{"formula": "tungsten", "sg": "Im-3m", "case": "Os replacing W at the peak of the γ-surface path for a 1/2[11-1] displacement on (112)", "xc": "RPBE on r2SCAN geometries", "remark": "not checked against measurements", "ΔE_seg (site adjacent to the fault plane, nearest position, negative = segregation favored) [eV]": -0.854}
{"formula": "osmium", "sg": "P63/mmc", "case": "O interstitial at the (0001) I2 stacking fault", "xc": "RPBE on r2SCAN geometries", "remark": "not checked against measurements", "segregation energy at the lowest-energy site in the fault (negative = bound) [eV]": -1.534}
{"formula": "tungsten disilicide", "sg": "I4/mmm", "case": "germanium on the silicon sublattice at the (110) stacking fault, with a shift of 1/4[1-11]", "xc": "PBEsol on r2SCAN geometries", "remark": "not checked against measurements", "ΔE_seg (site adjacent to the fault plane, nearest position, negative = segregation favored) [eV]": 0.045, "minimum segregation energy among sites near the fault, negative if attractive [eV]": -0.002}
{"formula": "copper", "sg": "Fm-3m", "case": "Zr_Cu at the ISF on the (111) plane", "xc": "r2SCAN meta-GGA", "remark": "not checked against measurements", "ΔE_seg (site adjacent to the fault plane, nearest position, negative = segregation favored) [eV]": -0.034}
{"formula": "iridium", "sg": "Fm-3m", "case": "Re_Ir at the ISF on the (111) plane", "xc": "RPBE on r2SCAN geometries", "remark": "not checked against measurements", "ΔE_seg (site adjacent to the fault plane, nearest position, negative = segregation favored) [eV]": -0.172}
{"formula": "indium phosphide", "sg": "F-43m", "case": "Cu interstitial at the (111) CTB, a rotation twin, charge +1", "xc": "HSE06 on r2SCAN geometries (VASP)", "remark": "not checked against measurements; uncertain by about 0.005 eV from the potential step across the fault", "minimum segregation energy over sites in the planar fault, for the side of the polar fault on which the defect has the lower energy, negative if bound to the fault [eV]": 0.019}
{"formula": "Hf substituting for one Si atom at a depth of 2.7 Å in Si-terminated IrSi(011)", "case": "axes b < a < c", "xc": "r2SCAN+rVV10 on rescaled rev-vdW-DF2 geometries", "remark": "the same calculation in rev-vdW-DF2 missed its lab check on pure metals; a whole plane shifted sideways, so it may depend on the slab's size; reference state: a whole plane shifted sideways, so it may depend on the slab's size", "segregation energy ΔE_seg referenced to a like site 4.5 Å beneath the surface (negative values favour this site) [eV]": -0.57}
{"formula": "zinc selenide", "sg": "F-43m", "case": "Co substituting for Zn at the (111) coherent twin boundary, a rotation twin, charge 0", "xc": "HSE06 on r2SCAN geometries", "remark": "not checked against measurements", "ΔE_seg (site adjacent to the fault plane, nearest position, negative = segregation favored) [eV]": 0.011, "minimum segregation energy among sites near the fault, negative if attractive [eV]": 0.000}
{"formula": "Mg_Ni in δ-Ni2Si(100) (Ni-terminated, 0.7 Å below the surface)", "case": "axes b < a < c, Mg relaxes off the site", "xc": "r2SCAN+rVV10 on rescaled rev-vdW-DF2 geometries", "remark": "the same calculation in rev-vdW-DF2 missed its lab check on pure metals", "segregation energy ΔE_seg referenced to a like site 3.8 Å beneath the surface (negative values favour this site) [eV]": -1.47}
{"formula": "nickel monoaluminide", "sg": "Pm-3m", "case": "substitutional W on the Ni sublattice at an anti-phase boundary on (110), with a shift of 1/2[1-11], after sliding sideways from the ideal structure", "xc": "RPBE on r2SCAN geometries", "remark": "not checked against measurements", "ΔE_seg (site adjacent to the fault plane, nearest position, negative = segregation favored) [eV]": -0.165}
{"formula": "niobium", "sg": "Im-3m", "case": "Ta substituting for Nb at the (112) coherent twin boundary, after sliding sideways from the ideal structure", "xc": "PBEsol on r2SCAN geometries", "remark": "not checked against measurements", "ΔE_seg (site adjacent to the fault plane, nearest position, negative = segregation favored) [eV]": -0.025}
{"formula": "silicon carbide", "sg": "F-43m", "case": "substitutional Tl on the Si sublattice at an anti-phase boundary on (110), after sliding sideways from the ideal structure, charge -1", "xc": "HSE06 on r2SCAN geometries", "remark": "not checked against measurements; the reference site may not be converged", "ΔE_seg (site adjacent to the fault plane, nearest position, negative = segregation favored) [eV]": 0.027, "minimum segregation energy among sites near the fault, negative if attractive [eV]": -0.308}